First-principles data

At the rev-vdW-DF2 level, H2 adsorbed on Ru(0001) in the presence of 1.9 preadsorbed ethylbenzene molecules per nm² (1.59 nm² cell, PhEt: ethylbenzene) (remark: this method missed its lab check on clean surfaces; an adsorbed state may be short-lived) shows an adsorption energy (negative if bound) of -0.42 eV.
At the r²SCAN+rVV10 in VASP level, TiI4 adsorbed on bare TiN(100) (coverage 0.86 per nm², intact) (remark: this method missed its lab check) shows an adsorption energy (negative if bound) of -4.43 eV.
At the RPBE-D3//r²SCAN+rVV10 level, tBuNH2 adsorbed on hydroxylated anatase TiO2(001), with 4.7 terminal OH per nm² (coverage 0.78 per nm², intact) (remark: not checked against measurements; the real surface's reconstruction is left out; at best metastable, as a reacted form is lower in r2SCAN+rVV10) shows an adsorption energy (negative if bound) of -1.09 eV.
At the HSE06-D3//r²SCAN+rVV10 level, SiF4 adsorbed on H-terminated Si(100)-(2×1) with one H per dimer atom (coverage 0.85 per nm², intact) (remark: not checked against measurements) shows an adsorption energy (negative if bound) of -0.27 eV.